Computed values

Formula	Symmetry	Theory	Result
Co<sub>4</sub>SiY	Cmmm, No. 65	r2SCAN with spin–orbit coupling	MCA constant 0.085 MJ/m³; magnetocrystalline energy 0.011 meV per magnetic atom
Ta6MnFe5	Immm	r2SCAN with spin–orbit coupling	MCA constant 0.76 MJ/m³; magnetocrystalline energy 0.16 meV per magnetic atom; anisotropy field B<sub>a</sub> 5.7 T